First-principles data

gas-phase reaction Mg(dmamp)2 → Mg(dmamp) + dmamp, dmamp: 1-dimethylamino-2-methyl-2-propoxo by PBE0-D3(BJ) (remark: not checked against measurements) => BDE_298 458.0 kJ/mol, reaction entropy at a temperature of 298 K and a pressure of 1 bar 228 J/(mol K)